| Crystal | Space group | System | Method | Remark | Donor level (+/0) above Ev [eV] | Donor ionization energy (+/0) [eV] | Acceptor ionization energy (0/-) [eV] | Acceptor level (0/-) below Ec [eV] | Double acceptor level (-/2-) above Ev [eV] | Double acceptor level (-/2-) below Ec [eV] |
|---|---|---|---|---|---|---|---|---|---|---|
| RuSi4P4 | P1 | Si vacancy, site 1a at 0.84 0.97 0.69 | HSE06 | further charges may be stable | 0.50 | 1.73 | 1.08 | 1.16 | 1.52 | 0.72 |